DFT results

the surface reaction N2O_ads → N2_ads + O_ads on Rh(111) with 9.9 × 10¹⁴ cm⁻² of preadsorbed O (supercell area of 1.01 nm²) was studied in RPBE//rev-vdW-DF2 (remark: the barrier may be far too high, as the path may not begin at the reactant's lowest pose; the layer rearranges into a higher form than its reference, and a lower one may exist; the search may have missed a lower arrangement of the layer), where its energy of the activated complex relative to the reactant in the gas phase equals 1.77 eV.
the reaction NiCp(NO)* → Ni(NO)* + (Cp)* on Si-terminated NiSi2(111) precovered with 7.8 Cl per nm² (supercell area of 1.15 nm²) was studied in RPBE//rev-vdW-DF2 (remark: the surface itself rearranges; the layer rearranges into a higher form than its reference, and a lower one may exist; any barrier to entering the layer is left out; only an estimate, as no saddle converged), where its energy of the activated complex relative to the reactant in the gas phase equals 3.14 eV.
the reaction O2* → 2 O* on Ru(10-15) precovered with 0.6 cymene per nm² (1.69 nm² cell, cymene: p-cymene) was studied in RPBE//rev-vdW-DF2 (remark: the search may have missed a lower arrangement of the layer; any barrier to entering the layer is left out), where its energy of the activated complex relative to the reactant in the gas phase equals -2.07 eV.
chd* → cyclo[CH2CHCHCHCHCH]* + H* on Mo(110) at a CH2CHCHCH2 precoverage of 1.8 nm⁻² (1.12 nm² cell, chd: 1,3-cyclohexadiene) was studied in optB88-vdW//rev-vdW-DF2 (remark: the same calculation in rev-vdW-DF2 missed its lab check on clean surfaces' barriers; the layer has a lower arrangement that the search missed; any barrier to entering the layer is left out), where its energy of the activated complex relative to the reactant in the gas phase equals -2.06 eV.
Within r²SCAN+rVV10//rev-vdW-DF2, NH3* dissociation to NH2* and H* on the Ir(211) surface with 1.6 preadsorbed EtCp ligands per nm² (supercell area of 1.82 nm²) (remark: the same calculation in rev-vdW-DF2 missed its lab check on clean surfaces' barriers; any barrier to entering the layer is left out) is found to have an energy of the activated complex relative to the reactant in the gas phase of -0.34 eV.
Within optB88-vdW//rev-vdW-DF2, the splitting of surface-bound WCl6 into adsorbed WCl5 and one chlorine adatom on the silicon-terminated (112) face of tetragonal WSi2 precovered with 18.5 tungsten atoms per square nanometer (supercell area of 1.24 nm²) (remark: the same calculation in rev-vdW-DF2 missed its lab check on clean surfaces' barriers; the layer is metastable; only an estimate, as no saddle converged) is found to have an energy of the activated complex relative to the reactant in the gas phase of -5.61 eV.
the reaction Ni(tmeda)Cl2* → NiCl2* + tmeda* on Ni/Si-terminated NiSi(111) precovered with 2.6 N(CH3)2 per nm² (1.54 nm² cell, tmeda: tetramethylethylenediamine) was studied in RPBE//rev-vdW-DF2 (remark: the path may rise further; any barrier to entering the layer is left out; only an estimate, as no saddle converged; may be bound too weakly, as this method favours another spin), where its energy of the activated complex relative to the reactant in the gas phase equals 1.78 eV.
Within RPBE//rev-vdW-DF2, the reaction Mo(C6H6)2* → Mo(cyclo[CCHCHCHCHCH])(C6H6)* + H* on Si-terminated tetragonal MoSi2(112) precovered with 4.8 I per nm² (supercell area of 1.65 nm²) (remark: the surface itself rearranges; the layer rearranges into a higher form than its reference, and a lower one may exist; any barrier to entering the layer is left out; only an estimate, as no saddle converged) is found to have an energy of the activated complex relative to the reactant in the gas phase of 2.81 eV.
the reaction RuCp2* → Ru(cyclo[CCHCHCHCH])(Cp)* + H* on Al/Ru-terminated RuAl(110) was studied in RPBE//rev-vdW-DF2, where its energy of the activated complex relative to the reactant in the gas phase equals 0.72 eV.
Within optB88-vdW//rev-vdW-DF2, MoBr4(a) → MoBr3(a) + Br(a) on Si-terminated Mo3Si(110) predosed to a coverage of 7.4 Cl atoms/nm² (supercell area of 1.35 nm²) (remark: the same calculation in rev-vdW-DF2 missed its lab check on clean surfaces' barriers; the layer rearranges into a higher form than its reference, and a lower one may exist; any barrier to entering the layer is left out) is found to have an energy of the activated complex relative to the reactant in the gas phase of -0.66 eV.
Within r²SCAN+rVV10//rev-vdW-DF2, the reaction Al(N(CH3)2)3* → Al(N(CH3)2)2* + N(CH3)2* on Al-terminated θ-CuAl2(001) precovered with 2.2 hfac per nm² (1.83 nm² cell, hfac: hexafluoroacetylacetonate) (remark: the same calculation in rev-vdW-DF2 missed its lab check on clean surfaces' barriers; the layer has a lower arrangement that the search missed; the surface itself rearranges; the layer rearranges into a higher form than its reference, and a lower one may exist; the search may have missed a lower arrangement of the layer) is found to have an energy of the activated complex relative to the reactant in the gas phase of -0.08 eV.
Si3H8* dissociation to SiH3SiH2SiH2* + H* on the (10-12) face of Si-terminated NbSi2 carrying 7.8 CH3O per nm² (supercell area of 1.53 nm²) was studied in RPBE//rev-vdW-DF2 (remark: the barrier may be too high, as the path starts above the reactants' lowest state; the surface itself rearranges; the layer rearranges into a higher form than its reference, and a lower one may exist), where its energy of the activated complex relative to the reactant in the gas phase equals 2.99 eV.